crystal & symmetry & case & functional & remark & result & experiment \\
\hline
WSSe & - & sheet, double layer, interlayer rotation 180°, S at the W top site & LDA & - & interlayer binding energy of the bilayer 0.212 J/m2 & - \\
MgVP2 & P63/mmc & - & r²SCAN & - & DOS near E$_{F}$ (about ±0.4 eV) 0.236 states/eV per atom; spin polarization P close to the Fermi level -17.82 %; highest spin magnetic moment among all atomic sites 0.912 Bohr magnetons & - \\
NbWSe2S2 & P-6m2 & 4 + 4 superlattice & r²SCAN & - & DOS near E$_{F}$ (about ±0.4 eV) 0.372 states/eV per atom & - \\
hexagonal YLaGe$_{4}$ & P6/mmm, no. 191 & superlattice, 1/1 stacking & optB88-vdW & - & DOS near E$_{F}$ (about ±0.4 eV) 0.502 states/eV per atom & - \\
trigonal ZnCd$_{2}$Se$_{3}$ & P3m1, no. 156 & - & PET-OMAD-S (machine-learned potential) & - & mean atomic volume 26.2 Å³/atom & - \\
SnTe2 & - & sheet & RPBE+D3 & - & formation energy from the elements -0.03 eV/atom & - \\
Bi2Te3 & - & sheet, two layers, parallel, Te over a deeper Te & LDA & - & interlayer binding energy of the bilayer 0.308 J/m2 & - \\
CoO$_{2}$ & - & sheet, double layer, interlayer rotation 180°, O–O eclipsed across the interface & rev-vdW-DF2 & - & DOS near E$_{F}$ (about ±0.2 eV) 0.837 states/eV per atom; spin polarization P close to the Fermi level -56.75 %; highest spin magnetic moment among all atomic sites 0.643 Bohr magnetons; interlayer binding energy of the bilayer 0.239 J/m2 & - \\
monoclinic PtPdTe$_{2}$ & P2$_{1}$/m, no. 11 & - & GGA-PBEsol & - & formation energy from the elements -0.32 eV/atom & - \\
rhombohedral TaAgO$_{3}$ & R$\bar{3}$c, no. 167 & - & LAK & doubtful: it includes the strain energy of another functional's geometry & formation energy from the elements -2.39 eV/atom & - \\
trigonal ordered Al$_{0.5}$Ga$_{0.5}$As & P3m1, no. 156 & superlattice, 2/2 stacking & GGA-PBEsol & - & electron effective mass m* 0.07 m_0 & - \\
PtO$_{2}$ & - & sheet, double layer, interlayer rotation 180°, O over a subsurface O site & MACE-MPA-0+D3(BJ) (machine-learned potential) & - & interlayer binding energy of the bilayer 0.608 J/m2 & - \\
CsLu2CAs & P4mm & - & GGA-PBEsol & - & a-axis lattice constant 4.605 Å; lattice constant c 7.466 Å; density 5.977 g/cm^3; average nearest-neighbour interatomic distance 2.649 Å; Lu–neighbour distance averaged over the 2 closest atoms 2.371 Å & - \\
trigonal ordered Sc$_{0.5}$Al$_{0.5}$BN$_{2}$ & P3m1, no. 156 & superlattice, 1/1 stacking & GW (G₀W₀@PBE) & - & computed energy band gap 3.13 eV & - \\
Bi$_{3}$N$_{4}$ & - & sheet, untwisted bilayer, N over a subsurface N site of the other layer & PBE+D3(BJ) & - & WF 6.21 eV & - \\
rock-salt HfN & Fm-3m & - & GGA-PBE & - & compression modulus 265 GPa & bulk modulus = 306 GPa (rock salt) \\